DFT results

Formula & Space group & System & Functional & Remark & Relative change in the (001) interplanar spacing [%] \\
\hline
ordered Ga$_{0.5}$Al$_{0.5}$P & P$\bar{4}$m2 & +1% biaxial strain in the (001) plane & r2SCAN meta-GGA & - & -0.912 \\
silver mercury gallium telluride (AgHg$_{2}$GaTe$_{4}$) & I$\bar{4}$2m & +1.2% biaxial strain in the (001) plane & r2SCAN meta-GGA & - & -1.668 \\
LaPtSi & I41md & -1.5% biaxial strain in the (001) plane & r2SCAN meta-GGA & - & 1.448 \\
ScAlN2 & P4/mmm & -0.8% biaxial strain in the (001) plane & r2SCAN meta-GGA & - & 0.556 \\
PdSeO$_{3}$ & P2$_{1}$/m & -2.4% biaxial strain in the (001) plane & r²SCAN+rVV10 & doubtful: the result may have an error that comes from the set-up or the analysis & 3.498 \\
Co2Ni3Ag & P4/mmm & -0.75% biaxial strain in the (001) plane & r2SCAN meta-GGA & - & 0.967 \\
Cs$_{2}$SeCl$_{4}$Br$_{2}$ & I4/mmm & +1.5% biaxial strain in the (001) plane & r2SCAN meta-GGA & - & -1.540 \\
BaSrCa$_{2}$Sb$_{2}$O & I4mm & -2.4% biaxial strain in the (001) plane & HSE06 hybrid DFT & - & 1.954 \\
ordered MgS$_{0.5}$Se$_{0.5}$ & I$\bar{4}$2d & -1% biaxial strain in the (001) plane & r2SCAN meta-GGA & - & 1.358 \\
CuAgHgSnS$_{4}$ & I$\bar{4}$ & +1.5% biaxial strain in the (001) plane & r2SCAN meta-GGA & - & -2.239 \\
chalcopyrite-type ZnSiP$_{2}$ & - & +1% biaxial strain in the (001) plane & r2SCAN meta-GGA & - & -0.913 \\
scheelite-type BaWO$_{4}$ & - & +3% biaxial strain in the (001) plane & r2SCAN meta-GGA & - & -2.908 \\
Ti-Au compound Ti$_{3}$Au & P4/mmm & -1% biaxial strain in the (001) plane & r2SCAN meta-GGA & - & 1.553 \\
ZrAgGa2 & P4/mmm & -1.5% biaxial strain in the (001) plane & r2SCAN meta-GGA & - & 1.351 \\
ZnGeN2 & I-42d & -1% biaxial strain in the (001) plane & r2SCAN meta-GGA & - & 1.098 \\
Hf3ZrSn2 & P-4m2 & -1.5% biaxial strain in the (001) plane & r2SCAN meta-GGA & - & 1.191 \\